{"compound": "rocksalt titanium nitride", "space_group": "Fm3̄m", "method": "DFT-PBEsol", "intrinsic resistivity at 300 K [μΩ·cm]": 13.9, "measured": "resistivity 22 μΩ cm (298 K)"}
{"compound": "NaSrHg2Sn2", "space_group": "P-6m2", "method": "DFT-PBEsol", "intrinsic resistivity at 300 K [μΩ·cm]": 50.2}
{"compound": "LiNiAlSi", "space_group": "F4̄3m", "method": "DFT-r2SCAN", "intrinsic resistivity at 300 K [μΩ·cm]": 14.6}
{"compound": "Pt₃Hg", "space_group": "P4/mmm", "method": "DFT-PBEsol", "intrinsic resistivity at 300 K [μΩ·cm]": 16.2}
{"compound": "Hf₃HgB₄", "space_group": "Pmmm", "method": "DFT-r2SCAN", "intrinsic resistivity at 300 K [μΩ·cm]": 18.5}
{"compound": "NaMgPt₂", "space_group": "P4/mmm", "method": "DFT-PBEsol", "intrinsic resistivity at 300 K [μΩ·cm]": 3.9}
{"compound": "PbTh₂ON", "space_group": "I4̄m2", "method": "DFT-r2SCAN", "intrinsic resistivity at 300 K [μΩ·cm]": 42.8}
{"compound": "Ca₂Pd₂Au", "space_group": "Immm", "method": "DFT-r2SCAN", "intrinsic resistivity at 300 K [μΩ·cm]": 9.8}
{"compound": "CaZn₂Ga₂", "space_group": "I4/mmm", "method": "DFT-PBEsol", "intrinsic resistivity at 300 K [μΩ·cm]": 10.4}
{"compound": "Zr₂NSe", "space_group": "P6₃/mmc", "method": "DFT-PBEsol", "intrinsic resistivity at 300 K [μΩ·cm]": 21.3}
{"compound": "B2 HoZn", "method": "DFT-PBEsol", "intrinsic resistivity at 300 K [μΩ·cm]": 70.8}
{"compound": "Na2RhH3", "space_group": "Immm", "method": "DFT-r2SCAN", "intrinsic resistivity at 300 K [μΩ·cm]": 8.9}
{"compound": "LuHfC₂", "space_group": "R3̄m", "method": "DFT-r2SCAN", "intrinsic resistivity at 300 K [μΩ·cm]": 8.8}
{"compound": "Li₂RhH₂", "space_group": "I4/mmm", "method": "DFT-r2SCAN", "intrinsic resistivity at 300 K [μΩ·cm]": 10.8}
{"compound": "KRh₂As₂", "space_group": "I4/mmm", "method": "DFT-r2SCAN", "intrinsic resistivity at 300 K [μΩ·cm]": 23.9}
{"compound": "LiAu2", "space_group": "I4/mmm", "method": "DFT-PBEsol", "intrinsic resistivity at 300 K [μΩ·cm]": 3.8}
{"compound": "HfGeS", "space_group": "P4/nmm", "method": "DFT-r2SCAN", "intrinsic resistivity at 300 K [μΩ·cm]": 21.3}
{"compound": "Ac₂Al₂I", "space_group": "P6₃/mmc", "method": "DFT-PBEsol", "intrinsic resistivity at 300 K [μΩ·cm]": 32.0}
{"compound": "CaGa₂", "space_group": "Imma", "method": "DFT-PBEsol", "intrinsic resistivity at 300 K [μΩ·cm]": 30.8}
{"compound": "LuAl₂GeSi", "space_group": "P3m1", "method": "DFT-PBEsol", "intrinsic resistivity at 300 K [μΩ·cm]": 12.9}
{"compound": "Li₂AuGe", "space_group": "F4̄3m", "method": "DFT-PBEsol", "intrinsic resistivity at 300 K [μΩ·cm]": 12.0}
{"compound": "Hf₂SiAs₃", "space_group": "P4̄m2", "method": "DFT-PBEsol", "intrinsic resistivity at 300 K [μΩ·cm]": 30.4}
{"compound": "tantalum monohydride (TaH)", "space_group": "P4/nmm", "method": "DFT-PBEsol", "intrinsic resistivity at 300 K [μΩ·cm]": 11.4}
{"compound": "LuNiPH", "space_group": "P4/nmm", "method": "DFT-PBEsol", "intrinsic resistivity at 300 K [μΩ·cm]": 23.6}
{"compound": "SrPdSi", "space_group": "P2₁3", "method": "DFT-PBEsol", "intrinsic resistivity at 300 K [μΩ·cm]": 31.4}
{"compound": "ThCd₃", "space_group": "P6₃/mmc", "method": "DFT-r2SCAN", "intrinsic resistivity at 300 K [μΩ·cm]": 41.1}
{"compound": "TiNbAl", "space_group": "P6₃/mmc", "method": "DFT-r2SCAN", "intrinsic resistivity at 300 K [μΩ·cm]": 27.8}
{"compound": "La₂AsTe", "space_group": "R3̄m", "method": "DFT-PBEsol", "intrinsic resistivity at 300 K [μΩ·cm]": 24.8}
{"compound": "Ba3Al2Ge2", "space_group": "Immm", "method": "DFT-r2SCAN", "intrinsic resistivity at 300 K [μΩ·cm]": 100.8}
{"compound": "Ca₂Pt₂Cd", "space_group": "Immm", "method": "DFT-PBEsol", "intrinsic resistivity at 300 K [μΩ·cm]": 10.7}
{"compound": "ScCuSiH", "space_group": "P6̄m2", "method": "DFT-PBEsol", "intrinsic resistivity at 300 K [μΩ·cm]": 16.8}
{"compound": "SrPd₂Cd₂", "space_group": "I4/mmm", "method": "DFT-r2SCAN", "intrinsic resistivity at 300 K [μΩ·cm]": 8.5}